First-principles data

formula & symmetry & system & observed & theory & result \\
\hline
orthorhombic Ba₃Al₂As₄ & Pnma, no. 62 & (001)-oriented surface, terminated by Ba over As, from the bulk band edges & - & DFT-HSE06 & IP 3.14 eV \\
SiO2 & I-43m & (100) surface, ending in half a plane of O over O, from the bulk band edges & SiO2 (amorphous): electron affinity 0.9 eV (300 K, approximate) & DFT-HSE06 & electron affinity (EA) 3.47 eV \\
RhSbSe & P213 & S on Se's site, in the growth that favours it most & - & r2SCAN with HSE06 band edges & formation energy (charge 0, Fermi level at VBM) 0.12 eV \\
ZrHSCl & R3m & - & - & r2SCAN+rVV10 & layer height h from lowest to highest nucleus 3.39 Å; monolayer strain on release from the crystal 0.0 %; interlayer distance in the bulk crystal 6.41 Å; closest interlayer contact distance 3.64 Å \\